{"compound": "AgCu₂TaTe₄", "space_group": "P4̄2m, tetragonal", "method": "an optimally tuned hybrid (PBE-based, with a spin-orbit correction)", "excess of the minimum direct energy gap over Eg as predicted by the optimally tuned hybrid [eV]": 0.65}